First-principles data

formula	system	method	result
third transition state in the aqueous cleavage of the Si-O bond of SiF3-OTi(OH)3 (a cluster model of a silicate of Ti) by HF with H3O⁺	3 further explicit waters, etchant at 1 mol/L, its parts already together, associative path; at this point: Si-O breaks and H transfer	ωB97M-V/SMD//B3LYP-D4	Si-O Wiberg bond order (bond to the leaving group) 0.18; central Si atomic charge (IAO) 2.01 e; IAO-derived partial atomic charge on the O being displaced -0.54 e
first transition state in the aqueous cleavage of the Si-O bond of Si(CH3)2(OH)-OSi(OH)3 (a cluster model of a low-k organosilicate) by two HF	3 further explicit waters, etchant at 1 mol/L, its parts already together, associative path; at this point: Si-F forms	ωB97M-V/SMD//B3LYP-D4	Si-O Wiberg bond order (bond to the leaving group) 0.73; central Si atomic charge (IAO) 1.70 e; IAO-derived partial atomic charge on the O being displaced -1.00 e; Wiberg bond index of the forming Si–F bond 0.12
aqueous SiH2(GeH3)-OH	before any attack on the bond shown by the dash	ωB97M-V/SMD//B3LYP-D4	Si-O Wiberg bond order (bond to the leaving group) 0.75; central Si atomic charge (IAO) 0.92 e; IAO-derived partial atomic charge on the O being displaced -0.91 e; HOMO energy -9.682 eV; lowest unoccupied molecular orbital (LUMO) energy (state may be diffuse) 0.951 eV
TS2 (aqueous Si–O cleavage by HF$_{2}$⁻, Si(OSiH$_{3}$)F$_{2}$-OSiH$_{3}$ cluster model of SiO$_{2}$)	4 further explicit waters, etchant at 1 mol/L, associative path; at this point: Si-F forms and H transfer	ωB97M-V/SMD//B3LYP-D4	Si-O Wiberg bond order (bond to the leaving group) 0.59; central Si atomic charge (IAO) 1.97 e; IAO-derived partial atomic charge on the O being displaced -1.00 e; Wiberg bond index of the forming Si–F bond 0.10